DFT results

We ran r²SCAN on a Ta2V2C3(100) slab [C2/m, No. 12] (top layer a half-occupied layer of C, then Ta) and found that its mean of the two principal surface stresses (tension positive) is 1.8 N/m.
When a ScAg2(001) slab [I4/mmm, No. 139] (top layer Ag, then Sc) is calculated with r²SCAN, the mean of the two principal surface stresses (tension positive) is 1.5 N/m.
When the (010) surface of Sc2Mn2GeSiC [Cm] (ending in Sc2Mn2GeSiC over Sc2Mn2GeSiC) is calculated with r²SCAN, the mean of the two principal surface stresses (tension positive) is 0.5 N/m.
When a TaNi3(001) slab [Pmmn, No. 59] (top layer 2 Ni, then Ni) is calculated with r²SCAN, the mean of the two principal surface stresses (tension positive) is 2.5 N/m.
We ran r²SCAN on the (110) surface of A15 Mo3Pt [Pm-3n] (ending in half a plane of Pt over Mo) and found that its mean of the two principal surface stresses (tension positive) is 2.7 N/m.
We ran r²SCAN on a MoNiP2(0001) slab [P63/mmc, No. 194] (top layer a half-occupied layer of Ni, then P) and found that its mean of the two principal surface stresses (tension positive) is 2.9 N/m.
When a half-Heusler HfRuSb(110) slab (top layer HfRuSb, then HfRuSb) is calculated with r²SCAN, the mean of the two principal surface stresses (tension positive) is 1.3 N/m.
We ran r2SCAN+rVV10 on the (11-26) surface of Bi2Te3-type In2Te3 [R-3m] (ending in Te over In and Te) and found that its mean of the two principal surface stresses (tension positive) is 0.4 N/m.
When an YScTe3(10-1) slab [P21/m, No. 11] (top layer Te, then Te and Sc) is calculated with r2SCAN+rVV10, the mean of the two principal surface stresses (tension positive) is 0.4 N/m.
When the (001) surface of monoclinic NiP2 [C2/c] (ending in P over Ni) is calculated with r²SCAN, the mean of the two principal surface stresses (tension positive) is 3.2 N/m.
We ran r²SCAN on a La5Rh2(100) slab [C2/c, No. 15] (top layer La, then Rh) and found that its mean of the two principal surface stresses (tension positive) is 0.6 N/m.
When a LaPt2Si2(101) slab [P4/nmm, No. 129] (top layer a half-occupied layer of La, then PtSi) is calculated with r²SCAN, the mean of the two principal surface stresses (tension positive) is 1.6 N/m.
When a BaRuGe(001) slab [P4/nmm, No. 129] (top layer Ba, then Ge) is calculated with r2SCAN+rVV10, the mean of the two principal surface stresses (tension positive) is 0.6 N/m.
When a NdNi2As2(103) slab [I4/mmm, No. 139] (top layer Ni, then As) is calculated with r²SCAN, the mean of the two principal surface stresses (tension positive) is 1.2 N/m.
When a Ba3NF3(001) slab [P21/m, No. 11] (top layer Ba, then F) is calculated with r²SCAN, the mean of the two principal surface stresses (tension positive) is -0.2 N/m.
We ran r²SCAN on a Li3In2(0001) slab [R-3m, No. 166] (top layer a half-occupied layer of Li, then Li and In) and found that its mean of the two principal surface stresses (tension positive) is 0.4 N/m.
When a hexagonal nickel monoselenide(10-11) slab [P63/mmc, No. 194] (top layer a half-occupied layer of Ni, then Se) is calculated with r²SCAN, the mean of the two principal surface stresses (tension positive) is 0.8 N/m.
When the (110) surface of HoAuPb [F-43m] (ending in HoAuPb over HoAuPb) is calculated with r²SCAN, the mean of the two principal surface stresses (tension positive) is 1.4 N/m.
We ran r²SCAN on a La3IrO7(101) slab [Cmcm, No. 63] (top layer a half-occupied layer of O, then O and O) and found that its mean of the two principal surface stresses (tension positive) is 0.8 N/m.
We ran r²SCAN on the (10-10) surface of Sc4InN3 [P63/mmc] (ending in In (out of Sc2InN2) over 2 Sc (out of Sc4N2), 2 N (out of Sc2InN2), Sc2In (out of Sc2InN2), Sc2N2 (out of Sc4N2), Sc2N2 (out of Sc2InN2) and Sc2InN2) and found that its mean of the two principal surface stresses (tension positive) is 2.8 N/m.
When a ZrPtGe(001) slab [Pnma, No. 62] (top layer Pt, then Ge) is calculated with r²SCAN, the mean of the two principal surface stresses (tension positive) is 2.4 N/m.
When a HfTaFe4(110) slab [F-43m, No. 216] (top layer a half-occupied layer of Fe, then HfTaFe2) is calculated with r²SCAN, the mean of the two principal surface stresses (tension positive) is 1.8 N/m.
We ran r2SCAN+rVV10 on a BaGa2Se4(010) slab [Cccm, No. 66] (top layer a half-occupied layer of Ba, then Se) and found that its mean of the two principal surface stresses (tension positive) is -0.1 N/m.
When a (001) slab of bismuth scandium oxide (BiScO3) [C2/m, No. 12] (top layer O, then Bi) is calculated with r²SCAN, the mean of the two principal surface stresses (tension positive) is 0.1 N/m.
We ran r²SCAN on the (100) surface of B2 TiRh [Pm-3m] (ending in half a plane of Rh over Ti) and found that its mean of the two principal surface stresses (tension positive) is 1.8 N/m.
When a BaZnCl4(010) slab [Pbcn, No. 60] (top layer 2 Cl, then Ba) is calculated with r2SCAN+rVV10, the mean of the two principal surface stresses (tension positive) is 0.5 N/m.
When a BaMg2OsH8(001) slab [P42/mmc, No. 131] (top layer a half-occupied layer of BaH2, then H) is calculated with r²SCAN, the mean of the two principal surface stresses (tension positive) is 0.8 N/m.
We ran r2SCAN+rVV10 on a PbTe3(001) slab [P4/nmm, No. 129] (top layer 2 Te, then Pb) and found that its mean of the two principal surface stresses (tension positive) is 0.4 N/m.
When a BaMn4O8(110) slab [I4/m, No. 87] (top layer a half-occupied layer of O, then a half-occupied layer of Ba, a half-occupied layer of O and Mn) is calculated with r²SCAN, the mean of the two principal surface stresses (tension positive) is 1.0 N/m.
We ran r²SCAN on a Sc3Ag4(001) slab [I4/mmm, No. 139] (top layer Sc, then Ag, Ag, Sc and Ag) and found that its mean of the two principal surface stresses (tension positive) is 1.1 N/m.
We ran r2SCAN+rVV10 on a MnTe2S6(20-1) slab [C2/m, No. 12] (top layer 2 S, then S) and found that its mean of the two principal surface stresses (tension positive) is 0.0 N/m.
We ran r2SCAN+rVV10 on a Cs3Au2Br11(001) slab [P21/c, No. 14] (top layer Br, then Br and AuBr) and found that its mean of the two principal surface stresses (tension positive) is 0.2 N/m.